PET-OMat-S (machine-learned potential) run on FeRu2Al (R-3m) finished: Debye temperature (elastic) = 496.3 K
HSE06 run on ordered SrGaAlTe0.5S3.5 (Cm) finished: calculated bandgap = 3.79 eV
r2SCAN+rVV10 run on HfTe2 (P63mc) finished: density of states within about 0.2 eV of the Fermi energy = 0.195 states/eV per atom
HSE06 run on Cu2HfP2 (P-3m1), at 2 GPa (remark: without LO-TO splitting) finished: ω_max(Γ) = 359 cm^-1
PBEsol run on In5CoLu (P4/mmm) finished: single-crystal elastic constant C33 = 134.3 GPa, single-crystal elastic constant C44 = 33.95 GPa, ν_VRH = 0.293, speed of sound (longitudinal, polycrystalline) = 3.787 km/s, polycrystalline transverse sound velocity = 2.049 km/s, Debye temperature (elastic) = 246.7 K
r2SCAN run on InAgSe2 (C2/m) finished: calculated bandgap = 0.00 eV [experimental value: InAgSe2 (chalcopyrite, I-42d): band gap 1.24 eV (direct)]
PBEsol run on CdMgSrH6 (P312) (remark: doubtful: the cell and its end members may not have kept one structure) finished: alloy formation enthalpy from the P-31m parent compounds SrMg2H6 and SrCd2H6 = -3.484 meV per atom
Stillinger-Weber (force field) run on ordered Cd0.6Hg0.4Se (I-4m2), -1% uniaxial strain along [100] finished: volume per atom = 27.7 A^3/atom